Within r2SCAN+rVV10, a surface Co atom (bonded to 9 Co, and to Cl of the adsorbate; level with the adsorbate-free surface's top heavy atom; one of 3 alike) beside the adsorbed product of the step HfCl4 → HfCl3* + Cl* on bare Co(0001) (coverage 1.19 per nm²) (remark: the product may have lower forms) is found to have a shortest Co–Co bond length of 2.39 Å, a longest Co–Co bond length of 2.53 Å and a length of the Co-Cl bond to the adsorbed species of 2.31 Å.